DFT results

r2SCAN gives the (001) surface plane of V4AgS8 (space group I-4m2) (t_film = 9.6 Å) a work function of 5.88 eV.
HSE06 predicts that the (11-20) surface plane of CaIrGaAl (space group R3m) (t_film = 8.5 Å) has a work function of 4.07 eV.
PBEsol gives the (110) surface plane of V3Ru (space group Fm-3m) (t_film = 8.4 Å) a work function of 4.78 eV.
TASK gives As substituting for S in a sheet of Hf2SSe3 (25% As) (remark: doubtful) a work function of 6.15 eV.
r2SCAN gives the (100) surface plane of LaBi3 (space group I4/mmm) (t_film = 9.4 Å) a work function of 3.69 eV.
PBEsol predicts that the (10-10) surface plane of TiPdSi (space group P-62m) (t_film = 14.7 Å) has a work function of 4.55 eV.
BLYP predicts that the (010) surface plane of LaYIrGa (space group Amm2) (t_film = 4.2 Å) has a work function of 1.26 eV.
r2SCAN gives the (110) surface plane of TaCo5Al4 (space group P4/mmm) (t_film = 7.9 Å) a work function of 4.69 eV.
r²SCAN+rVV10 gives the (100) surface plane of Sc4SiPS2 (space group I-4m2) (t_film = 7.9 Å) a work function of 3.60 eV.
optPBE-vdW predicts that the (100) surface of CsNaSb (space group I4/mmm) (10.9 Å film) has a work function of 2.67 eV.
HSE06 gives the (110) surface of CoCu3Al4 (space group P4/mmm) (10.3 Å film) (remark: doubtful) a work function of 4.59 eV.
r²SCAN+rVV10 gives the (100) surface plane of Ba2LaRh (space group P4/nmm) (t_film = 12.3 Å) a work function of 2.44 eV.
r2SCAN predicts that the (110) surface plane of Sc5Ru4Ga (space group P4/mmm) (t_film = 9.1 Å) has a work function of 4.02 eV.
SOGGA predicts that the (100) surface of BaMnRhP2 (space group I-4m2) (3.9 Å film) has a work function of 4.27 eV.
HISS gives the (10-10) surface plane of ScAl2 (space group P6_3/mmc) (t_film = 13.8 Å) a work function of 3.64 eV.
rev-vdW-DF2 gives the (100) surface plane of Sr4Au2N (space group I4/mmm) (t_film = 10.1 Å) a work function of 2.55 eV.